At the HSE06 level, Sr2CdSb2 (Cmc21) shows a cell volume per atom of 34.1 Å³/atom.
According to r2SCAN, HfRh3C (Pm-3m, #221) has a cell volume per atom of 13.7 Å³/atom.